DFT results

AgPdCaLiSb2 [R3m] / r2SCAN+rVV10 / energy width ΔE of the transparent range above the lowest plasmon resonance: 0.00 eV / width of the photon-energy interval showing hyperbolic behaviour: 0.00 eV / metric chroma (C*): 43 / CIE 1976 lightness (L*): 43 / a* (+ red, − green): 33 / b* color value (+ yellow, − blue): -26
BaAuO2 [P4/mmm] / r2SCAN meta-GGA / energy width ΔE of the transparent range above the lowest plasmon resonance: 0.07 eV / width of the photon-energy interval showing hyperbolic behaviour: 1.76 eV / metric chroma (C*): 37 / CIE 1976 lightness (L*): 53 / a* (+ red, − green): 36 / b* color value (+ yellow, − blue): -8
cubic Sc<sub>2</sub>AlO<sub>4</sub> [Fd-3m] / r2SCAN meta-GGA / energy width ΔE of the transparent range above the lowest plasmon resonance: 0.28 eV / width of the photon-energy interval showing hyperbolic behaviour: 0.00 eV / metric chroma (C*): 4 / CIE 1976 lightness (L*): 26 / a* (+ red, − green): 0.00 / b* color value (+ yellow, − blue): 4
ZnScSe [P4/nmm] / r2SCAN meta-GGA / energy width ΔE of the transparent range above the lowest plasmon resonance: 0.00 eV / width of the photon-energy interval showing hyperbolic behaviour: 0.00 eV / metric chroma (C*): 13 / CIE 1976 lightness (L*): 61 / a* (+ red, − green): 8 / b* color value (+ yellow, − blue): -10
SrNd2B15H2 [P4/mmm] / r2SCAN meta-GGA / energy width ΔE of the transparent range above the lowest plasmon resonance: 0.67 eV / width of the photon-energy interval showing hyperbolic behaviour: 0.03 eV / metric chroma (C*): 23 / CIE 1976 lightness (L*): 42 / a* (+ red, − green): -5 / b* color value (+ yellow, − blue): -23
monoclinic Mg<sub>5</sub>Hf<sub>7</sub>Zr<sub>2</sub>N<sub>14</sub> [C2/m] / r2SCAN meta-GGA / energy width ΔE of the transparent range above the lowest plasmon resonance: 0.00 eV / width of the photon-energy interval showing hyperbolic behaviour: 0.00 eV / metric chroma (C*): 28 / CIE 1976 lightness (L*): 34 / a* (+ red, − green): 20 / b* color value (+ yellow, − blue): -19
Mg2HfZr3N6 [C2] / r2SCAN meta-GGA / energy width ΔE of the transparent range above the lowest plasmon resonance: 0.00 eV / width of the photon-energy interval showing hyperbolic behaviour: 0.00 eV / metric chroma (C*): 26 / CIE 1976 lightness (L*): 38 / a* (+ red, − green): 20 / b* color value (+ yellow, − blue): -17
CaAl3C3 [P63/mmc] / r2SCAN meta-GGA / energy width ΔE of the transparent range above the lowest plasmon resonance: 0.00 eV / width of the photon-energy interval showing hyperbolic behaviour: 0.00 eV / metric chroma (C*): 12 / CIE 1976 lightness (L*): 45 / a* (+ red, − green): -4 / b* color value (+ yellow, − blue): -12
tetragonal BiGa<sub>2</sub>O<sub>4</sub> [I4<sub>1</sub>/amd] / r2SCAN meta-GGA / energy width ΔE of the transparent range above the lowest plasmon resonance: 1.27 eV / width of the photon-energy interval showing hyperbolic behaviour: 1.74 eV / metric chroma (C*): 48 / CIE 1976 lightness (L*): 47 / a* (+ red, − green): 43 / b* color value (+ yellow, − blue): 21
Ca3ErO4 [Pm-3m, no. 221] / r2SCAN meta-GGA / energy width ΔE of the transparent range above the lowest plasmon resonance: 3.25 eV / width of the photon-energy interval showing hyperbolic behaviour: 0.00 eV / metric chroma (C*): 106 / CIE 1976 lightness (L*): 73 / a* (+ red, − green): 13 / b* color value (+ yellow, − blue): 105
rock-salt ZrN / r2SCAN+rVV10 / energy width ΔE of the transparent range above the lowest plasmon resonance: 0.32 eV / width of the photon-energy interval showing hyperbolic behaviour: 0.00 eV / metric chroma (C*): 8 / CIE 1976 lightness (L*): 97 / a* (+ red, − green): -2 / b* color value (+ yellow, − blue): 8
TbAl2C2 [P-3m1] / r2SCAN meta-GGA / energy width ΔE of the transparent range above the lowest plasmon resonance: 0.04 eV / width of the photon-energy interval showing hyperbolic behaviour: 1.44 eV / metric chroma (C*): 5 / CIE 1976 lightness (L*): 57 / a* (+ red, − green): 3 / b* color value (+ yellow, − blue): 4
Mg3Zr12N16 [R-3m] / r2SCAN meta-GGA / energy width ΔE of the transparent range above the lowest plasmon resonance: 0.13 eV / width of the photon-energy interval showing hyperbolic behaviour: 0.00 eV / metric chroma (C*): 5 / CIE 1976 lightness (L*): 40 / a* (+ red, − green): -1 / b* color value (+ yellow, − blue): -5
Nb2O3N [Imm2] / r2SCAN meta-GGA / energy width ΔE of the transparent range above the lowest plasmon resonance: 0.13 eV / width of the photon-energy interval showing hyperbolic behaviour: 0.94 eV / metric chroma (C*): 12 / CIE 1976 lightness (L*): 45 / a* (+ red, − green): 7 / b* color value (+ yellow, − blue): -9
K2Cu3Se3 [Cmc21] / r2SCAN+rVV10 / energy width ΔE of the transparent range above the lowest plasmon resonance: 1.62 eV / width of the photon-energy interval showing hyperbolic behaviour: 1.39 eV / metric chroma (C*): 15 / CIE 1976 lightness (L*): 33 / a* (+ red, − green): -2 / b* color value (+ yellow, − blue): -15
tetragonal Sr<sub>2</sub>TaO<sub>4</sub> [I4/mmm] / r2SCAN meta-GGA / energy width ΔE of the transparent range above the lowest plasmon resonance: 2.96 eV / width of the photon-energy interval showing hyperbolic behaviour: 0.24 eV / metric chroma (C*): 32 / CIE 1976 lightness (L*): 38 / a* (+ red, − green): 27 / b* color value (+ yellow, − blue): 16
BaCuPH [P4/nmm] / r2SCAN+rVV10 / energy width ΔE of the transparent range above the lowest plasmon resonance: 0.42 eV / width of the photon-energy interval showing hyperbolic behaviour: 1.11 eV / metric chroma (C*): 4 / CIE 1976 lightness (L*): 58 / a* (+ red, − green): -3 / b* color value (+ yellow, − blue): 3
NaLa3O4 [Pm-3m] / r2SCAN meta-GGA / energy width ΔE of the transparent range above the lowest plasmon resonance: 0.51 eV / width of the photon-energy interval showing hyperbolic behaviour: 0.00 eV / metric chroma (C*): 81 / CIE 1976 lightness (L*): 72 / a* (+ red, − green): 17 / b* color value (+ yellow, − blue): 80
hexagonal CsCu<sub>3</sub>Se<sub>3</sub> [P6<sub>3</sub>/mcm] / r2SCAN+rVV10 / energy width ΔE of the transparent range above the lowest plasmon resonance: 1.32 eV / width of the photon-energy interval showing hyperbolic behaviour: 1.23 eV / metric chroma (C*): 56 / CIE 1976 lightness (L*): 57 / a* (+ red, − green): 8 / b* color value (+ yellow, − blue): 56
orthorhombic NaMo<sub>3</sub>O<sub>8</sub> [Amm2] / r2SCAN meta-GGA / energy width ΔE of the transparent range above the lowest plasmon resonance: 0.92 eV / width of the photon-energy interval showing hyperbolic behaviour: 0.02 eV / metric chroma (C*): 88 / CIE 1976 lightness (L*): 76 / a* (+ red, − green): 17 / b* color value (+ yellow, − blue): 87
cubic Na<sub>3</sub>Mo<sub>4</sub>O<sub>12</sub> [Im-3] / r2SCAN meta-GGA / energy width ΔE of the transparent range above the lowest plasmon resonance: 1.13 eV / width of the photon-energy interval showing hyperbolic behaviour: 0.00 eV / metric chroma (C*): 61 / CIE 1976 lightness (L*): 33 / a* (+ red, − green): 59 / b* color value (+ yellow, − blue): -14
rhombohedral Ba<sub>4</sub>PbBi<sub>3</sub>O<sub>12</sub> [R-3] / r2SCAN+rVV10 / energy width ΔE of the transparent range above the lowest plasmon resonance: 0.80 eV / width of the photon-energy interval showing hyperbolic behaviour: 0.00 eV / metric chroma (C*): 19 / CIE 1976 lightness (L*): 32 / a* (+ red, − green): -2 / b* color value (+ yellow, − blue): -19
orthorhombic LuSe<sub>2</sub> [Immm] / r2SCAN meta-GGA / energy width ΔE of the transparent range above the lowest plasmon resonance: 0.00 eV / width of the photon-energy interval showing hyperbolic behaviour: 2.19 eV / metric chroma (C*): 19 / CIE 1976 lightness (L*): 71 / a* (+ red, − green): -5 / b* color value (+ yellow, − blue): 19
tetragonal Li<sub>2</sub>Cu<sub>4</sub>GeSi [P4/mmm] / r2SCAN meta-GGA / energy width ΔE of the transparent range above the lowest plasmon resonance: 0.00 eV / width of the photon-energy interval showing hyperbolic behaviour: 0.00 eV / metric chroma (C*): 44 / CIE 1976 lightness (L*): 57 / a* (+ red, − green): 39 / b* color value (+ yellow, − blue): -20